When an ordered monolayer of the thiol C10H5F17S (R-SH → RS* + ½ H2, R = 1H,1H,2H,2H-perfluorodecyl) on bare Cu(100) (3.16 molecules per nm², 1 per cell) is calculated with BEEF-vdW on rev-vdW-DF2 geometries (remark: not checked against measurements), the substrate workfunction (WF) before SAM deposition is 4.73 eV.